Simulation summary

[LAK] Hf4CN3 (C2/c): DOS near EF (about ±0.4 eV) = 0.252 states/eV per atom
[SCAN+rVV10] Sc3GeN2 (P63/mmc), at 1.5 GPa: DOS near EF (about ±0.4 eV) = 0.194 states/eV per atom
[TPSS] pyrite-type PdSe2, under 6 GPa pressure: DOS near EF (about ±0.4 eV) = 0.550 states/eV per atom
[DFT (LDA)] Ag12In3Bi (Im-3m), -3.6% uniaxial strain parallel to [001] (remark: doubtful: the k-mesh, or the interpolation on it, may be too coarse): DOS near EF (about ±0.4 eV) = 0.311 states/eV per atom
[OFR2] Ge4P5N3 (R3), at the lattice parameters of Sn4P5N3: DOS near EF (about ±0.4 eV) = 0.323 states/eV per atom
[DFT-r2SCAN] ScTaCo (P4/nbm): DOS near EF (about ±0.4 eV) = 1.053 states/eV per atom
[WC] PtCo2Ni9 (P4/mmm), under 4 GPa pressure: DOS near EF (about ±0.4 eV) = 1.369 states/eV per atom, spin polarisation near the Fermi level = -66.84 %, maximum spin magnetic moment on a single atom = 1.755 Bohr magnetons
[DFT-r2SCAN] Ba2Nb5O9 (P4/mmm), +1% equibiaxial strain in (001): DOS near EF (about ±0.4 eV) = 0.178 states/eV per atom, strain energy Es = 3.561 meV atom⁻¹, average in-plane stress (σxx + σyy)/2 (tensile > 0) = 4.191 GPa
[DFT-HSE06] HfTi3CN2 (P1), -2.4% uniaxial strain parallel to [100]: DOS near EF (about ±0.4 eV) = 0.243 states/eV per atom, strain energy Es = 7.359 meV atom⁻¹, uniaxial stress (+ tensile, − compressive) = -8.696 GPa
[DFT-PBEsol] Y2C3 (I-43d), +2.4% uniaxial strain parallel to [001]: DOS near EF (about ±0.4 eV) = 0.359 states/eV per atom, strain energy Es = 4.982 meV atom⁻¹, uniaxial stress (+ tensile, − compressive) = 5.480 GPa
[DFT-r2SCAN] VAg8 (I4/mmm), magnetic ordering: ferromagnetic: DOS near EF (about ±0.4 eV) = 0.483 states/eV per atom, spin polarisation near the Fermi level = 38.83 %, maximum spin magnetic moment on a single atom = 2.737 Bohr magnetons
[HSEsol] Hf2RuAl3 (P63/mmc), +2.4% uniaxial strain along [11-20]: DOS near EF (about ±0.4 eV) = 0.528 states/eV per atom, strain energy Es = 5.557 meV atom⁻¹, uniaxial stress (+ tensile, − compressive) = 4.730 GPa
[vdW-DF-C09] ordered Nb3In0.25Al0.75 (Pmmm): DOS near EF (about ±0.4 eV) = 1.211 states/eV per atom
[DFT-PBEsol] Ge5Si4C3 (Pm), +5.4% shear strain between [001] and [010]: DOS near EF (about ±0.4 eV) = 0.122 states/eV per atom, strain energy Es = 9.435 meV atom⁻¹, shearing stress = 3.378 GPa
[SOGGA] V5C6 (Cmmm), at the lattice parameters of V5B6: DOS near EF (about ±0.4 eV) = 0.558 states/eV per atom
[DFT (LDA)] BaLa5Te8 (I-4): DOS near EF (about ±0.4 eV) = 0.780 states/eV per atom